DFT results

* Cu at the Σ11 (113)[1-10] symmetric tilt grain boundary in bcc Mo, one solute atom per 0.99 nm²: r²SCAN (remark: this method missed its lab check) solute binding energy at the most stable site relative to a substitutional site in bulk Mo, negative if bound -1.09 eV